DFT results

* Cu$_{4}$S$_{7}$SeSn$_{2}$Zn$_{2}$ (No. 9), distant pair: PBEsol pair interaction energy (negative = attractive) -0.018 eV
* Ca4LaY3Te7S (Cm), far pair: HSE06 (remark: doubtful: it includes the strain energy of another functional's geometry) pair interaction energy (negative = attractive) 0.060 eV
* Fe8NiGa3 (P1), close pair: PBEsol (remark: doubtful: the cells may differ in a second way, such as a distortion that only some of them made, so their differences needn't come from the stated change) pair interaction energy (negative = attractive) 0.007 eV
* Cd4Zn4SeO7 (Cm), middle pair: r2SCAN+D3(BJ)-ATM (remark: doubtful: it includes the strain energy of another functional's geometry) pair interaction energy (negative = attractive) -0.946 eV
* GaGe$_{10}$Si$_{6}$Sn$_{7}$ (No. 1), dopants close together: AM05 (remark: doubtful: it includes the strain energy of another functional's geometry) pair interaction energy (negative = attractive) 0.190 eV
* Al$_{8}$Cu$_{7}$IrO$_{16}$ (No. 10), distant pair: HSE06 (remark: doubtful: it includes the strain energy of another functional's geometry) pair interaction energy (negative = attractive) -0.636 eV
* Ge$_{5}$Hf$_{10}$Mo (No. 6), pair arrangement: intermediate: HSE06 (remark: doubtful: it includes the strain energy of another functional's geometry) pair interaction energy (negative = attractive) 0.324 eV
* Zr7SnNb2C4N6 (Cm), far pair: r2SCAN (remark: doubtful: the reference from which the result counts may be unsound) pair interaction energy (negative = attractive) 0.007 eV
* Fe25Ir2 (I4/mmm), middle pair: PBEsol (remark: doubtful: the cells may be in different spin or electronic states, so their differences needn't come from the stated change) pair interaction energy (negative = attractive) 0.029 eV
* Ir4NbSn7 (Fd-3m), far pair: revTPSS (remark: doubtful: it includes the strain energy of another functional's geometry) pair interaction energy (negative = attractive) 0.291 eV
* Ba$_{2}$Ga$_{4}$PSe$_{7}$ (No. 3), distant pair: PBEsol (remark: doubtful) pair interaction energy (negative = attractive) -0.036 eV
* Ac$_{4}$Mg$_{2}$NNi$_{2}$O$_{11}$ (No. 6), dopants close together: CAM-B3LYP (remark: doubtful: it includes the strain energy of another functional's geometry) pair interaction energy (negative = attractive) -5.280 eV
* C$_{8}$Nb$_{10}$ScTa$_{5}$ (No. 8), distant pair: r2SCAN+SOC (remark: doubtful: it includes the strain energy of another functional's geometry) pair interaction energy (negative = attractive) 0.061 eV
* O$_{5}$STa$_{2}$Zn (No. 6), distant pair: SCAN+rVV10 (remark: doubtful: it includes the strain energy of another functional's geometry) pair interaction energy (negative = attractive) -0.301 eV
* Ge$_{4}$K$_{2}$Rb$_{5}$SrZn$_{4}$ (No. 1), pair arrangement: intermediate: r2SCAN (remark: doubtful: the reference from which the result counts may be unsound) pair interaction energy (negative = attractive) -0.263 eV
* Cd$_{4}$GaP$_{7}$ (No. 1), distant pair: r2SCAN+rVV10 (remark: doubtful: it includes the strain energy of another functional's geometry) pair interaction energy (negative = attractive) -0.260 eV